amorphous SiO2 with 4.1 OH/nm², reaction C10H23Si* + H2 → C10H24Si + H* at a full inhibitor layer of (dimethylamino)dimethyl(octyl)silane (bound by SiMe2(nOct)(NMe2) + H* → SiC10H23* + C2H7N; 2.8 per nm²), 1.45 nm² surface unit cell, gas-phase pressure of 10 Pa by transition-state theory on r2SCAN+rVV10 (remark: this method missed its lab check on layers' densities and losses; crowded by its periodic images; one patch of a glass that a learned potential made; the reference surface relaxed to a lower form; the slab has a lower form) => Arrhenius activation energy for reaction from the adsorbed state (250 °C) 2.41 eV, log10 of the prefactor of the reaction from the adsorbed state in s⁻¹ at 250 °C 10.9, log10[k(250 °C)/s⁻¹] for the adsorbed precursor state reacting -12.3, log10 of the reverse rate constant in s⁻¹ at 250 °C -1.5, log10 of the reactive sticking probability at 250 °C -26.3